Calculated properties

According to r2SCAN+rVV10, cesium tetrabromomanganate(II) (space group Pnma, No. 62) has a max. atomic moment of 4.30 μB, a saturation magnetization of 0.00 T and a magnetic energy difference ΔE = E_other − E_FM (lowest-energy other order) of -1 meV per magnetic atom. According to DFT-PBE, sodium perrhenate (space group Cmcm, No. 63) has a ΔH_f of -1.88 eV/atom. As measured, NaReO4 (I41/a) has a formation enthalpy of -1042 kJ/mol, or -1.8 eV/atom (298.15 K).